Calculated properties

| crystal | space group | method | enthalpy of formation [eV per atom] |
|---|---|---|---|
| Y5PtSe4 | I4/mmm | r²SCAN | -1.87 |
| mullite-type Bi2Ga2Al2O9 | - | r²SCAN | -2.24 |
| Am2(CO3)2(C2O4)·2H2O | Amm2 | r²SCAN | -1.76 |
| BaSrPtAg | F-43m | r²SCAN | -0.51 |